According to RPBE, P occupying Ru sites at the coincidence-lattice interface of RuAl(110) against N-terminated TiN(111) (areal solute density 1/1.64 nm⁻², commensurate 13:21 surface cells, θ = 11.3°, ε(TiN) = 1.7%, -1.2%) (remark: the same calculation in r2SCAN missed its lab check; an idealized interface, with no sites tried inside the TiN) has a Rice-Wang embrittlement energy per solute atom, signed negative for embrittlers and positive for cohesion enhancers, solute ending up on the TiN fracture surface of -0.82 eV.
According to optB86b-vdW on r²SCAN geometries, Mo-site Sc in MoN (space group No. 62) (chemical potentials bounded by the elemental phases or spontaneous vacancy formation, competing compounds not considered) (remark: not checked against measurements; the perfect host can distort, which makes this less sure) has a solution energy of Sc under Mo-rich conditions, relative to bulk Sc of -2.55 eV and a solution energy of Sc under N-rich conditions, relative to bulk Sc of -3.62 eV.
At the r2SCAN level, interstitial Mn (Mn_i) diffusion in Ta5N6 (space group No. 193) shows a QTAIM charge of Mn in the ground-state configuration of 1.35 e, a magnetic moment of the manganese atom in the minimum-energy configuration of 4.04 μB, a defect-induced volume change upon relaxation, lowest-energy state of 6.0 Å³ and a shortest Mn-N distance in the lowest-energy state of 2.17 Å.
At the PBEsol+SOC + Landauer transport level, Cu at the Σ5 (310)[001] symmetric tilt grain boundary in fcc Ir (substituting for Ir, 4.28 solute atoms per nm²) (remark: the same calculation in r2SCAN missed its lab check on pure metals' clean boundaries; may not be converged) shows an impurity-induced excess boundary resistance (resistance × area) of -0.062 fΩ m², an areal resistance of 0.764 fΩ m², a mean reflection coefficient for electrons of 59.8 % and a conductance per area from the Landauer formula of 0.7831 ×10¹⁵ S/m².
According to RPA@PBEsol on r²SCAN+rVV10 geometries, a parallel bilayer of CdCl2 on SnSe2 in AbC BcA stacking (sites lettered from the bottom, anions in capitals, strained to a common lattice) (remark: not checked against measurements; sensitive to the layer spacing, which this method didn't relax) has an interlayer sliding energy measured from the AbC AbC registry of -1.72 meV per unit cell.
At the TASK on r²SCAN geometries level, F-43m GaSb containing 5.5×10²⁰ cm⁻³ of Sn_Sb defects (3.12% of Sb sites) (periodically repeated neutral impurity, at the pure host's r2SCAN+rVV10 lattice constants, SOC not included) (remark: not checked against measurements) shows a ratio of free-hole concentration to dopant concentration of 1.
At the transition-state theory on r²SCAN+rVV10 level, a B adatom on Mo(211) (remark: this method missed its lab check on barriers; the saddle lies beneath the surface; the slab's magnetism may be an artefact; the prefactor is assumed, and may be tenfold off) shows a rate constant k_hop(25 °C) per path, second easiest direction of 4.4e-20 s⁻¹, a rate constant k_hop(100 °C) per path, second easiest direction of 1.4e-13 s⁻¹, a rate constant k_hop(250 °C) per path, second easiest direction of 3.5e-06 s⁻¹ and a rate constant k_hop(400 °C) per path, second easiest direction of 0.044 s⁻¹.
At the r²SCAN on HSE06 geometries level, the Ca–F complex (Ca_Al–F_O) in corundum (Al2O3) (charge +2, spin 1, about C1 symmetry, nucleus: F with 2 Al at 1.84 to 2.01 Å and 1 Ca at 2.10 Å, part of the defect, 5.7 Å from the atom with the most spin) (remark: in a test radical the isotropic part was over 25% off the all-electron value) shows a Fermi contact hyperfine constant for ¹⁹F of -0.84 MHz and an anisotropic hf coupling A_aniso of ¹⁹F (A∥ = A_iso + 2A_aniso) of 0.55 MHz.
According to r2SCAN, an O atom (bonded to 2 In and 1 Ga; 3.80 Å from the defect) at an O vacancy (charge +2; the missing O was bonded to 1 Ga and 2 Zn; nearest metals Zn at 2.2 Å, Ga at 2.7 Å, Zn at 2.8 Å, Zn at 3.0 Å and Ga at 3.5 Å) in a-InGaZnO4 obtained at a quenching rate of 3 K ps⁻¹ (remark: such values missed their lab check; a learned potential made the glass; includes a lasting rearrangement of the glass) has an electric quadrupole coupling constant C_Q of the O-17 nucleus of 5.25 MHz and an EFG tensor asymmetry of 0.51.
At the r2SCAN level, an O atom (bonded to 3 Ga; 2.55 Å from the defect) at an O vacancy (charge +2; the missing O was bonded to 4 Ga; nearest metals Ga at 2.1 Å, Ga at 2.1 Å, Ga at 2.3 Å, Ga at 2.4 Å and Ga at 3.1 Å) in amorphous Ga2O3 (remark: such values missed their lab check; a learned potential made the glass) shows an electric quadrupole coupling constant C_Q of the O-17 nucleus of 5.35 MHz and an EFG tensor asymmetry of 0.63.
At the HSE06 ΔSCF on r²SCAN+rVV10 geometries level, an O atom (bonded to N and Hf of the surface) of adsorbed atomic O on aminated m-HfO2(001) with 3.8 bridging NH2/nm² and 3.8 bridging OH/nm² (adsorbed at a surface density of 0.95 × 10¹⁴ per cm²) (remark: not checked against measurements; the surface is metastable, as it has a lower form; at best metastable, as a reacted form is lower; a bond of the surface opens) shows a XPS chemical shift of O 1s vs. O bonded to 2 H in H2O(g) of -4.19 eV.
At the DD-PBE0 on HSE06 geometries level, the Cd–Cd complex (Cd_Ga–Cd_Ga) in GaN (charge +1, spin 3/2, about C1 symmetry, nucleus: N with 3 Ga at 1.94 to 1.96 Å and 1 Cd at 2.23 Å, 3.6 Å from the atom with the most spin) shows a ¹⁴N Fermi contact hyperfine constant of 4.56 MHz, a nitrogen-14 anisotropic hyperfine parameter (A∥ − a)/2 of 6.82 MHz, a ¹⁴N nuclear quadrupole coupling constant of 2.76 MHz and an integrated spin magnetization in the atom's Voronoi volume of 0.429 electrons.
According to optB88-vdW//rev-vdW-DF2, the decomposition of adsorbed SiHCl3 to adsorbed SiCl3 and adsorbed H on silicon-terminated C54 TiSi2(111) with 5.9 preadsorbed iodine atoms per square nanometer (slab cell with a surface area of 1.36 nm²) (remark: the same calculation in rev-vdW-DF2 missed its lab check on clean surfaces' barriers; the layer has a lower arrangement that the search missed; the barrier may be too high, as the path starts above the reactants' lowest state; the surface itself rearranges; the layer rearranges into a higher form than its reference, and a lower one may exist; the clean surface's value is doubtful) has a transition-state destabilization relative to the clean surface, both energies referenced to the gas (positive = less stable) of 1.52 eV.
At the optB88-vdW//rev-vdW-DF2 level, the reaction SiHCl3* → SiCl3* + H* on Si-terminated tetragonal MoSi2(112) precovered with 1.8 C6H6 per nm² (1.65 nm² cell) (remark: the same calculation in rev-vdW-DF2 missed its lab check on clean surfaces' barriers; any barrier to entering the layer is left out; only an estimate, as no saddle converged) shows an ETS relative to the gas-phase reactant of -0.21 eV.
At the rev-vdW-DF2 level, the band of the Si-O stretch of OH bonded to Si (mixed with the bend of OH bonded to Si; motion of the slab's own bonds; the lower in wavenumber of 2 such; one mode per cell) at the reacting site before the step O-MoCl4* + H2O → O-MoCl3(OH)* + HCl (earlier: MoCl5 binds at O-H and loses Cl as HCl) on hydroxylated α-cristobalite SiO2(101) (single silanols, 4.9 OH/nm²) (1.6 nm² per periodic cell) (remark: such values missed their lab check in r2SCAN+rVV10) shows a ν̃_harm of 882 1/cm.
At the r2SCAN level, a silicon vacancy near the interface between SiO2 and Si0.75Ge0.25(110) strained to the Si lattice (depth in Si0.75Ge0.25 = 2.9 Å relative to interface 1, first-shell neighbours 2×Ge, 2×Si) (remark: one site in one model; includes a wider rearrangement of the stack; its rebonding leaves an atom further out short of a bond; not converged with the cell's size; the same calculation in HSE06 missed its lab check) shows an Et − Ev (0/-2), Si0.75Ge0.25 of 0.50 eV.
According to HSE06 on r²SCAN geometries, a Ga atom (bonded to 5 O; 3.95 Å from the defect) at an O vacancy with one H 2.2 Å away (charge -1; as H on metal; the missing O was bonded to 3 Ga; the metals nearest to the vacant site are Ga at 1.5 Å, Ga at 1.6 Å, Ga at 2.2 Å, In at 3.2 Å and Ga at 3.4 Å) in amorphous In-Ga-O with In:Ga = 1:5 (remark: such values missed their lab check; a learned potential made the glass; metals trap two of the electrons, and in HSE06 such forms are almost never as stable as charge +1) has a gallium-71 quadrupolar coupling C_Q of -21.1 MHz.
According to rev-vdW-DF2, an ordered monolayer of the amine C4H11N (R-NH2 → RNH2*, R = butyl) on clean Ta(110) (grafting density 5.21 molecules/nm², 2 per simulation cell) (remark: this kind of calculation missed its lab check; such changes were mostly too negative) has an overlayer-induced change in work function ΔW of -2.98 eV.
According to r²SCAN-D4//ωB97X-D3(BJ), the gas-phase dissociative electron attachment e⁻ + BMe2(acac) → BMe(acac) + CH3⁻ (acac: acetylacetonato) (remark: not checked against measurements) has a thermochemical reaction threshold ΔE(0 K) of 2.16 eV.
At the RPBE//r²SCAN+rVV10 level, the reaction C (second layer) + Si (top layer) → C (top layer) + Si (second layer) (direct exchange between the top two layers; the two bonded atoms swap places directly, with no adatom or vacancy to help) on biaxially strained (+3.0%) clean Si(001)-(2×1) (in-plane supercell area 2.51 nm²) (remark: not checked against measurements; a bare dimer is flat rather than buckled in some state; a structure isn't fully relaxed; its electronic state is in doubt; on this stretched face a flat dimer may be lower; the path was followed in a higher electronic state; the reference surface relaxed to a lower form; the surface rearranged as it relaxed) shows an Ea of 1.42 eV.
At the ωB97M-V/C-PCM//B3LYP-D4 level, the aqueous cleavage of the Si-O bond of Si(OSiH3)(OH)2-OH (a cluster model of SiO2) by H2F3⁻ (3 further explicit waters, etchant at 1 mol/L, an alternative to the lowest path found, associative path) (remark: this method missed its lab check) shows a Gibbs energy of activation at 25 °C taken as the largest increase from the reactants or any preceding minimum of 52.2 kJ mol⁻¹.
At the rev-vdW-DF2 level, the reaction Ti(CH2)* → Ti* + CH2* on Si/Ti-terminated Ti5Si3(0001) (remark: this method puts whole depositions too far uphill; the program warned about an electronic state) shows a reaction energy relative to isolated adsorbed species, without coadsorbate interactions of -0.28 eV.
At the HSE06 on r²SCAN geometries level, a Zn atom (bonded to 5 O; to 4 O without the defect; 2.71 Å from the defect) at interstitial H (charge -1; as a hydroxyl; nearest metals Zn at 2.4 Å, Zn at 2.5 Å, Zn at 2.7 Å, Zn at 2.8 Å and In at 2.8 Å) in amorphous In-Zn oxide (In:Zn = 1:5) (remark: such values missed their lab check; a learned potential made the glass; it may ionize in a larger cell; metals trap two of the electrons, and in HSE06 such forms are almost never as stable as charge +1; includes a lasting rearrangement of the glass) shows a ⁶⁷Zn quadrupole coupling constant (C_Q) of 11.6 MHz.
At the PBEsol level, diffusion of Zr along the fcc Cu Σ5 (310)[001] symmetric tilt GB (remark: the same calculation in r2SCAN missed its lab check) shows a migration energy of the Zr–vacancy pair on Cu sites along [001] of 1.79 eV, a migration energy of the Zr–vacancy pair on Cu sites along [1-30] of 2.13 eV and a zirconium interstitial or interstitialcy migration barrier in the [1-30] direction of 2.09 eV.